Calculated properties

HSE06//r²SCAN+rVV10 predicts that bare diamond(100), with symmetric dimers (2×1) (remark: a thin slab's edges, which may be those of its other face) has a VBM vs. vacuum of -6.29 eV and a conduction band edge energy on the absolute vacuum scale of -3.85 eV.
DD-PBE0 on r²SCAN geometries gives La interstitial in a-Ga2O3 (electron chemical potential at midgap) (remark: not checked against measurements; a learned potential made the glass) a lowest-energy charge state of 3 e.
DFT (PBEsol) gives a single Sb adatom on monolayer h-BN (not reacted with the substrate) (remark: the same calculation in r2SCAN+rVV10 missed its lab check) a binding energy relative to the free atom (positive = bound) of 0.05 eV.
HSE06 ΔSCF on r²SCAN+rVV10 geometries gives a C atom (bonded to 3 H and C) of intact adsorbed acetic acid on bare a-InGaZnO4 surface (at a coverage of 0.86/nm²) (remark: its lab check passed, but had no case like this; one small patch, and a learned potential made the glass; at best metastable, as a reacted form is lower) a C 1s binding energy (referenced to the vacuum level of the adsorbate-free surface, calibrated to one measured line) of 291.23 eV.
PBE0-D3(BJ)//ωB97X-D3(BJ) gives gaseous Co(NH2)(chd) (name: amido(1,3-cyclohexadiene)cobalt) (remark: not checked against measurements; a ground state's spin is unsure) a vertical ionization energy of 6.95 eV, an adiabatic ionization energy of 6.46 eV, a vertical electron affinity of 0.15 eV, an adiabatic electron affinity EA_ad of 0.46 eV and an anion VDE of 1.33 eV.
r2SCAN meta-GGA gives a Ru vacancy at the coherent (10-11) twin boundary in ruthenium in P63/mmc, No. 194 (remark: not checked against measurements) a ΔE_seg (smaller-volume site in the fault plane, negative = segregation favored) of -0.722 eV.
LAK on r²SCAN geometries gives a Zn atom (bonded to 3 O; 3.65 Å from the defect) at interstitial H (charge +1; as a hydroxyl; nearest metals In at 2.6 Å, Zn at 2.7 Å, In at 2.7 Å, In at 2.7 Å and In at 2.8 Å) in amorphous oxide with a metal composition of In:Ga:Zn = 2:1:2 (remark: such values missed their lab check; a learned potential made the glass) a ⁶⁷Zn quadrupolar coupling constant C_Q of 56.0 MHz.
r2SCAN meta-GGA gives W_Ga near the a-SiO2/a-InGaZnO4 interface (6.1 Å from interface 1 on the amorphous InGaZnO4 side) (remark: one site in one model; shallow levels aren't counted; includes a wider rearrangement of the stack) an only stable charge state within the gap of amorphous InGaZnO4 of 3 e.